Within r²SCAN, O$_{6}$Si$_{2}$Sn (No. 15) (remark: without LO-TO splitting) is found to have a highest zone-center phonon frequency of 1121 cm-1.